Simulation summary

RPBE on rescaled rev-vdW-DF2 geometries run on Sc in place of one Zr atom 1.1 Å below the Si-terminated ZrSi2(021) surface, axes c < a < b (remark: the same calculation in rev-vdW-DF2 missed its lab check on pure metals) finished: substitutional formation energy E_form (Sc supplied by solid scandium, Zr removed to solid zirconium) = 0.21 eV, solute segregation energy (zero at the corresponding site 4.6 Å deep, negative where this site is more stable) = -0.21 eV